Ta3V2Mo (Cmmm) was studied in DFT-r2SCAN, where its mean atomic volume equals 16.3 A^3/atom.

Within DFT-r2SCAN, FeRh5Pt4 (P4/mmm) is found to have a mean atomic volume of 14.2 A^3/atom.

Ba<sub>4</sub>SrIn<sub>5</sub> (P4/mmm) was studied in DFT-r2SCAN, where its mean atomic volume equals 38.2 A^3/atom.

Within DFT-r2SCAN, CaYMn<sub>4</sub>Ge<sub>4</sub> (P4/mmm) is found to have a mean atomic volume of 18.5 A^3/atom.

LiSrMnCl<sub>6</sub> (C2) was studied in r²SCAN+U+rVV10, where its mean atomic volume equals 24.2 A^3/atom.

K<sub>2</sub>VPN<sub>4</sub> (I-4) was studied in DFT-r2SCAN, where its mean atomic volume equals 14.5 A^3/atom.

Within DFT-r2SCAN, V<sub>6</sub>GaSn (Pm-3) is found to have a mean atomic volume of 14.9 A^3/atom.

Within DFT-r2SCAN, Ba<sub>2</sub>Hg(BO<sub>3</sub>)<sub>2</sub> (C2/m) is found to have a mean atomic volume of 14.3 A^3/atom.

ZrTaNi<sub>6</sub> (P-6m2) was studied in DFT-r2SCAN, where its mean atomic volume equals 12.4 A^3/atom.

La<sub>8</sub>CuMn<sub>7</sub>O<sub>24</sub> (P4/mmm) was studied in r²SCAN+U, where its mean atomic volume equals 11.8 A^3/atom.

BaCa4Si3 (P4/mmm) was studied in DFT-r2SCAN, where its mean atomic volume equals 30.2 A^3/atom.

Within DFT-r2SCAN, Zr<sub>6</sub>FeZn (C2/m) is found to have a mean atomic volume of 20.4 A^3/atom.